First-principles data

Crystal & Case & Theory & Remark & Energy of the unreacted molecule adjacent to the bond vs. the isolated molecule and guest-free glass [eV] \\
\hline
BPSG dielectric containing three boron and two phosphorus atoms per 14 silicon atoms (represented by Si28B6P4O75) & reaction Si-O + HBr → Si-Br + H-O of one molecule with one Si-O bond, for one representative 1.63 Å Si–O bond, attacked Si coordinated by 4 O, leaving O by 2 Si, Si–O–Si angle 141° & r2SCAN+rVV10 & not checked against measurements; the glass is a bond-switching model & -0.08 \\